Computed values

1. m-hafnium oxide, interstitial O, charge 0, at a 3-fold site of O, C1 symmetry, atom: the defect's O, with 1 O and 3 Hf as neighbours: r2SCAN meta-GGA ωE (stiffest axis, all other atoms clamped) 678 1/cm, middle principal Einstein frequency of the atom with the rest of the lattice held fixed 419 1/cm, single-atom vibrational frequency in the softest direction with all other atoms frozen 285 1/cm
2. α-quartz silica (#154), Mg dopant on a Si site, charge -2, C2 symmetry, atom: the defect's Mg, with 4 O as neighbours: PBEsol at r²SCAN's lattice ωE (stiffest axis, all other atoms clamped) 453 1/cm
3. 4H-silicon carbide, F–vacancy defect pair (F_C–V_Si), 4H polytype, charge -1, Cs symmetry, atom: the defect's F, with 3 Si as neighbours: PBEsol at r²SCAN's lattice ωE (stiffest axis, all other atoms clamped) 283 1/cm
4. silicon, Bi–C defect pair (Bi_Si–C_Si), charge 0, C3v symmetry, atom: the defect's C, with 3 Si and 1 Bi as neighbours: r2SCAN meta-GGA ωE (stiffest axis, all other atoms clamped) 633 1/cm, middle principal Einstein frequency of the atom with the rest of the lattice held fixed 622 1/cm, single-atom vibrational frequency in the softest direction with all other atoms frozen 328 1/cm
5. beta-Si3N4 (P63/m), C on Si's site next to a vacancy of N, charge +1, Cs symmetry, atom: the defect's C, with 3 N as neighbours: r2SCAN meta-GGA ωE (stiffest axis, all other atoms clamped) 1098 1/cm, middle principal Einstein frequency of the atom with the rest of the lattice held fixed 1031 1/cm, single-atom vibrational frequency in the softest direction with all other atoms frozen 674 1/cm
6. monoclinic zirconia, C–Mg defect pair (C_O–Mg_Zr), charge +2, at a 3-fold site of O, C1 symmetry, atom: the defect's C, with 2 O, 1 Mg and 2 Zr as neighbours: r2SCAN meta-GGA ωE (stiffest axis, all other atoms clamped) 1060 1/cm, middle principal Einstein frequency of the atom with the rest of the lattice held fixed 887 1/cm, single-atom vibrational frequency in the softest direction with all other atoms frozen 522 1/cm